DFT results

We ran PBE0-D3(BJ) on the gas-phase reaction Hf(NMe2)3(OMe) → Hf(NMe2)2(OMe) + NMe2 and found that its Hf-N bond length to the leaving ligand in the reactant is 2.032 Å, its Wiberg-Mayer bond order to the leaving group (total) is 0.96, its relaxed force constant of the breaking bond is 304 N/m, its Bader charge of the leaving ligand in the reactant is -0.60 e and its electronic dissociation energy to unrelaxed fragments is 403 kJ/mol.
We ran PBE0-D3(BJ) on the gas-phase reaction Hf(NMe2)(OH)3 → Hf(OH)3 + NMe2 and found that its Hf-N bond length to the leaving ligand in the reactant is 2.021 Å, its Wiberg-Mayer bond order to the leaving group (total) is 0.97, its relaxed force constant of the breaking bond is 324 N/m, its Bader charge of the leaving ligand in the reactant is -0.59 e and its electronic dissociation energy to unrelaxed fragments is 395 kJ/mol.
We ran PBE0-D3(BJ) on the gas-phase reaction Hf(NEt2)4 → Hf(NEt2)3 + NEt2 and found that its Hf-N bond length to the leaving ligand in the reactant is 2.050 Å, its Wiberg-Mayer bond order to the leaving group (total) is 0.93, its relaxed force constant of the breaking bond is 288 N/m, its Bader charge of the leaving ligand in the reactant is -0.62 e and its electronic dissociation energy to unrelaxed fragments is 416 kJ/mol.
We ran PBE0-D3(BJ) on the gas-phase reaction HfCl2(NMe2)2 → HfCl2(NMe2) + NMe2 and found that its Hf-N bond length to the leaving ligand in the reactant is 1.991 Å, its Wiberg-Mayer bond order to the leaving group (total) is 1.05, its relaxed force constant of the breaking bond is 350 N/m, its Bader charge of the leaving ligand in the reactant is -0.52 e and its electronic dissociation energy to unrelaxed fragments is 416 kJ/mol.
We ran PBE0-D3(BJ) on the gas-phase reaction Hf(NHtBu)(NMe2)3 → Hf(NMe2)3 + NHtBu and found that its Hf-N bond length to the leaving ligand in the reactant is 2.039 Å, its Wiberg-Mayer bond order to the leaving group (total) is 1.00, its relaxed force constant of the breaking bond is 292 N/m, its Bader charge of the leaving ligand in the reactant is -0.61 e and its electronic dissociation energy to unrelaxed fragments is 439 kJ/mol.